compound & symmetry & system & functional & remark & ionisation energy [eV] \\
\hline
(110)-oriented SrHN surface & Cmcm & 12.0 Å thick film & r²SCAN & - & 2.9 \\
(010)-oriented BeCuGaSe3 surface & Cm & 5.7 Å thick film & GGA-PBEsol & - & 5.3 \\
(101)-oriented Cs2SCl4Br2 surface & I4/mmm & 11.9 Å thick film & WC & - & 6.1 \\
Cr2MnZnF8 & C2/m & (100) surface, 6.8 Å film & HSE & not the ground state & 4.1 \\
(100)-oriented LaPdGeN surface & P4/nmm & 3.9 Å thick film & EV93 & - & 2.5 \\
CdSn2I6 & C2/m & free-standing 2D crystal, 1 ML & TASK & - & 6.0 \\
ordered Hf0.5Zr0.5S2 & - & neutral Hf-site vacancy (VHf) in a sheet, 24 atoms per supercell & r²SCAN & - & 6.6 \\
(010)-oriented BaAgSbSe3 surface & P2_1/m & 6.3 Å thick film & HSE & - & 4.8 \\
InCrS3 & - & neutral Cr-on-In antisite in a sheet, 20-atom cell & LDA & doubtful & 6.0 \\
(11-20)-oriented BaGaSnH surface & P3m1 & 11.3 Å thick film & r²SCAN & - & 3.8 \\
(10-10)-oriented Rb2NaIrBr6 surface & P-3m1 & 12.7 Å thick film & HSE & - & 5.8 \\
(001)-oriented gallium vanadate surface & C2/m & 18.6 Å thick film & r2SCAN+D3(BJ)-ATM & - & 7.2 \\